Simulation summary

Task: estimate the r2SCAN+rVV10 result for Co 6-mer on Si(111) with a complete CH$_{3}$ termination of one CH$_{3}$ on every top Si atom (putative global minimum, unreacted with the surface) (remark: this method missed its lab check; an atom lies within the surface; may include a change of the surface itself; includes the cost of raising sunken adatoms to the surface; a larger cell may hold a lower, longer shape; rests on an intact structure that is metastable against reacting with the surface).
Answer: energy to detach one atom as an isolated adatom -2.04 eV

Q: What does rev-vdW-DF2 give for the Mo4 cluster on a (101)-oriented α-cristobalite SiO$_{2}$ substrate with NH$_{2}$ at an areal density of 4.9 nm⁻² (putative global minimum, unreacted with the surface) (remark: the same calculation in r2SCAN+rVV10 missed its lab check; may include a change of the surface itself; rests on an intact structure that is metastable against reacting with the surface; the surface is metastable, as it has a lower form)?
A: The energy to detach one atom as an isolated adatom is 4.54 eV.